Calculated properties

Compound & Case & Method & Remark & Result \\
\hline
clean Si(111)-2×2 with adatoms & band of the umbrella of SiH3 bonded to Si (2 modes per cell) at the reacting site after the step Si2H6(g) → SiH3* + SiH3* (at an adatom and the nearest rest atom (bare Si and bare Si)), 1.5 nm² cell & rev-vdW-DF2 & not checked against measurements; the product may have lower forms & infrared intensity (per cell, field normal to the surface) 250 km/mol \\
loss of one H atom from adsorbed SiH2Cl2 to the W(110) surface, leaving SiHCl2* and H* & - & RPBE//rev-vdW-DF2 & not checked against measurements & reaction energy (each species adsorbed separately) -0.24 eV \\
ferroelectric orthorhombic hafnium oxide & V_O center, on the O site with 4 Hf neighbours at a mean 2.18 Å, net spin 0 μB at charge +2 and 1 μB at charge +1, in a metastable form at charge +1 & HSE06 + one-dimensional multiphonon theory & from an extrapolated curve; other routes probably dominate; near or past the s-wave limit, so it only shows fast capture; such values missed their lab check badly, and real capture can be far faster & direct multiphonon capture cross-section at 300 K (electron capture at charge +2) 4.5e-15 cm²; direct multiphonon capture cross-section at 150 K (electron capture at charge +2) 2.2e-15 cm²; direct multiphonon capture cross-section at 450 K (electron capture at charge +2) 7.6e-15 cm²; direct multiphonon capture coefficient at 300 K (electron capture at charge +2) 3.8e-08 cm³/s; activation energy of the capture cross-section near 300 K (electron capture at charge +2) 0.03 eV \\
cubic indium oxide & Cd_In center, charge -1, on the In site with 6 O at 2.13 to 2.23 Å, atom: In with 6 O at 2.14 to 2.20 Å, 3.4 Å from the defect & HSE06 ΔSCF on r2SCAN geometries & such values missed their lab check, which had only other elements & core-level In 3d binding-energy shift (relative to the same site in the perfect crystal) -0.44 eV; core-level In 3d binding-energy shift (relative to the mean over In's sites in the perfect crystal) -0.48 eV \\
cleavage of the YO–Br bond in gas-phase YOBr & - & ωB97M-V//ωB97X-D3(BJ) & not checked against measurements & bond dissociation energy at 0 K 4.12 eV \\
vacancy-compensated Sc-doped Pca2₁ ZrO2, Sc on 6.25% of cation sites and vacancies on 1.56% of O sites & (111) film at -2% biaxial strain, one quasi-random Zr30Sc2O63 cell, uniform polarization reversal with oxygen crossing the cation planes, through Pbcm & r2SCAN+rVV10 & this method missed its lab check; real films switch at far lower fields & intrinsic coercive field from the path's steepest slope (forward) 13.8 MV/cm; intrinsic coercive field from the path's steepest slope (backward) 13.1 MV/cm \\
Ge(110) with a single hydrogen atom chemisorbed on each first-layer germanium atom & etch step (*Ge)(*GeH)2GeF + HF(g) + HF(g) → (*Ge)(*GeH)GeF2 + *GeH2 + HF(g) (HF breaking the Ge-Ge chain bond, with a second HF as the proton's relay), 1.36 nm² cell & r2SCAN+rVV10 & not checked against measurements & co-adsorption energy of both molecules before reaction (negative if bound) -0.92 eV; reaction energy (from the separated reactants to the separated products) 0.39 eV; reaction energy (from the separated reactants to the adsorbed products, before desorption) 0.00 eV; desorption energy of the gaseous product 0.39 eV \\
gas-phase oxidative addition of CH4 to RhCl(PF3)2 to form RhH(CH3)Cl(PF3)2 & - & ωB97X-D3(BJ) & - & Hirshfeld charge on the Rh in the first reactant 0.13 e; C-H distance (reacting bond in the second reactant) 1.10 Å; C-H Mayer bond order (reacting bond in the second reactant) 1.00; Hirshfeld charge on the C in the second reactant -0.17 e \\